First-principles data

Task: estimate the GGA-PBEsol result for P on the N site (site 5 of 7) in Hf3Zr3TiN7 in I4mm (7.14% P substitution).
Answer: near-Fermi-level density of states (DOS, window half-width ≈ 0.4 eV) 0.356 states/eV per atom

Task: estimate the r²SCAN result for a Rh4Cu(10-11) slab in R-3m (9.2 Å thin film).
Answer: γ_surf 2.51 J/m^2

Task: estimate the r²SCAN result for B substituting for C (site 3 of 5) in W2TiSi2C5 in R3m (1 in 20).
Answer: near-Fermi-level density of states (DOS, window half-width ≈ 0.4 eV) 0.353 states/eV per atom

Q: What does PET-OMat-S (machine-learned potential) give for the neutral Ir vacancy (next to 11 Ir and 1 Nb) in NbIr8 in I4/mmm (supercell of 27 atoms, under niobium-rich conditions)?
A: The formation enthalpy is 2.05 eV.